At the r2SCAN+rVV10 level, the etch step F2(g) → F (on a further Si) + F (on the site's own Si), with the surface's Si-Si (the named bond) parted (the first reaction of F2 near the Si-Si back bond of (*O)(*Si)(*SiH)SiH; O inserted in one of its back bonds) on dimerized Si(100)-(2×1) with one terminal Si-H bond per dimer atom (A_cell = 1.18 nm²) (remark: its k-points omit Γ, so the gap may be too wide) shows a theoretical Eg of the thin slab before reaction, surface states included of 1.86 eV and a theoretical post-reaction thin-slab bandgap (products adsorbed, surface states included) of 0.63 eV. According to HSE06-D3(BJ)//r2SCAN+rVV10, the etch step (*O)3SiF + CF2(g) → (*O)2SiF-CF2-*O (CF2 inserting into the Si-O back bond) on α-cristobalite SiO2(101) with 4.9 single silanols per nm² (1.63 nm² cell) has a theoretical Eg of the thin slab before reaction, surface states included of 7.75 eV, a vacuum-aligned HOMO level of the starting slab of -9.15 eV, an energy of the lowest unoccupied state of the initial slab, referenced to vacuum of -1.40 eV, a theoretical Eg of the thin slab at the TS, surface states included of 7.34 eV and a theoretical post-reaction thin-slab bandgap (products adsorbed, surface states included) of 7.57 eV. At the HSE06-D3(BJ)//r2SCAN+rVV10 level, the reaction N-SiH2I* + NH2 → N-SiHI* + NH3 (hydrogen abstraction by a radical; following N-H* + SiH2I2 → N-SiH2I* + HI; the grafted Si is bonded to one NH of the surface) on β-Si3N4(0001) slab with 6.0 NH2 and 6.0 NH surface sites per nm² (A_cell = 1.50 nm²) shows a theoretical thin-slab Eg including surface states prior to reaction of 4.44 eV, a vacuum-referenced highest occupied level of the unreacted slab of -5.41 eV, an E_LUMO of the slab vs. vacuum (before the step) of -0.97 eV, a theoretical thin-slab Eg at the TS including surface states of 2.03 eV, a theoretical E_LUMO − E_HOMO of the thin slab after the step (surface states counted, any volatile product removed) of 2.54 eV and a slab HOMO energy vs. vacuum after reaction (any gas-phase product removed) of -5.45 eV.